We ran r2SCAN+rVV10 on a Zn atom (bonded to 4 Mo of the surface) of the adsorbed product of the step ZnEt* → Zn* + Et* (earlier: ZnEt2 dissociates at its bond to Et) on bare Mo(110) (coverage 0.89 per nm²) (remark: the product may have lower forms) and found that its shortest bond length Zn-Mo (to the surface) is 2.57 Å, its longest bond length Zn-Mo (to the surface) is 2.97 Å and its height above the adsorbate-free surface's top heavy atom is 2.0 Å.